1. ZrO2 (Pca21), polar orthorhombic phase (b < c < a), resolved shear on (001) in [100], other stresses zero: r2SCAN strain energy (at 1.4% shear strain) 0.6 meV/atom, strain energy (at 3.5% shear strain) 3.6 meV/atom, strain energy (at 5.2% shear strain) 7.9 meV/atom, strain energy (at 6.1% shear strain) 10.5 meV/atom, strain energy (at 6.5% shear strain) 11.8 meV/atom, strain energy (at 7% shear strain) 13.2 meV/atom
2. HfSi2 (Cmcm), C49 structure with c < a < b, stretched along [001], all other stresses fully relaxed: r2SCAN strain energy (at 1% tensile strain) 1.3 meV/atom, strain energy (at 2.5% tensile strain) 7.8 meV/atom, strain energy (at 5% tensile strain) 29.7 meV/atom, strain energy (at 7.5% tensile strain) 61.9 meV/atom, strain energy (at 10% tensile strain) 101.1 meV/atom
3. Ru (P63/mmc), ordered alloy with Pd on 1 of 16 Ru sites, neutral Ru15Pd cell of symmetry P-6m2, in tension along [0001], other stresses relaxed: r2SCAN (remark: run without spin, though a magnetic state lies lower at the highest stress) strain energy (at 12.5% tensile strain) 255.0 meV/atom, strain energy (at 15% tensile strain) 326.4 meV/atom, strain energy (at 17.5% tensile strain) 396.4 meV/atom
4. V2AlC (P63/mmc), MAX-phase structure, in shear on (0001) along [1-100], other stresses relaxed: r2SCAN strain energy (at 1.4% shear strain) 1.1 meV/atom, strain energy (at 3.5% shear strain) 7.2 meV/atom, strain energy (at 7% shear strain) 27.9 meV/atom, strain energy (at 8.8% shear strain) 42.6 meV/atom, strain energy (at 10.5% shear strain) 59.6 meV/atom, strain energy (at 12.2% shear strain) 78.0 meV/atom
5. CaO (Fm-3m), fully relaxed (110)[1-10] shear deformation: r2SCAN strain energy (at 1.4% shear strain) 0.7 meV/atom, strain energy (at 3.5% shear strain) 4.5 meV/atom, strain energy (at 7% shear strain) 17.5 meV/atom, strain energy (at 10.5% shear strain) 38.1 meV/atom
6. CoSi (P213), B20 structure, relaxed tension in the [111] direction: r2SCAN strain energy (at 1% tensile strain) 1.0 meV/atom, strain energy (at 2.5% tensile strain) 6.4 meV/atom, strain energy (at 5% tensile strain) 24.4 meV/atom, strain energy (at 7.5% tensile strain) 51.9 meV/atom, strain energy (at 10% tensile strain) 86.6 meV/atom, strain energy (at 12.5% tensile strain) 126.8 meV/atom
7. BAs (F-43m), fully relaxed (111)[1-10] shear deformation: r2SCAN strain energy (at 1.4% shear strain) 1.0 meV/atom, strain energy (at 3.5% shear strain) 6.4 meV/atom, strain energy (at 7% shear strain) 25.5 meV/atom, strain energy (at 10.5% shear strain) 56.7 meV/atom, strain energy (at 14% shear strain) 99.0 meV/atom, strain energy (at 17.5% shear strain) 150.3 meV/atom
8. AlN (P63mc), periodically ordered alloy containing 1 Sn_Al per 8 Al lattice sites, wurtzite structure, neutral Al7SnN8 supercell, space group Cm, uniaxial tension along [0001], all other stress components relaxed: r2SCAN (remark: the cell distorts with no load, and only one orientation of that was followed) strain energy (at 1% tensile strain) 1.1 meV/atom, strain energy (at 2.5% tensile strain) 6.6 meV/atom, strain energy (at 5% tensile strain) 26.3 meV/atom, strain energy (at 7.5% tensile strain) 58.2 meV/atom, strain energy (at 10% tensile strain) 100.4 meV/atom, strain energy (at 11.2% tensile strain) 124.3 meV/atom